First-principles data

PET-MAD-S 1.6 (machine-learned potential) run on L12 Ni3Si, +0.8% uniaxial strain along [111] finished: lowest zone-centre optic mode frequency (negative when imaginary) = 204.0 1/cm